Calculated properties

formula & system & theory & remark & result \\
\hline
Cr segregant at the Ti-terminated Ru(0001)/TiN(111) coincidence interface & one solute atom per 1.01 nm², with TiN strained 0.3% and 0.3% to fit a 16:13 surface-cell match at 13.9° rotation & r2SCAN & not checked against measurements; an idealized interface, with no sites tried inside the TiN & ΔE$_{seg}$ for the most stable segregation site, bulk Ru substitutional reference (negative = attractive) -0.09 eV \\
Mg at the Σ7 (0001) twist GB in hcp Ru & Ru-site substitution at the site of greatest compression, GB area per solute 1.33 nm² & r2SCAN & this method missed its lab check & energy of the segregated solute minus that of the solute on a substitutional site in bulk Ru -0.16 eV \\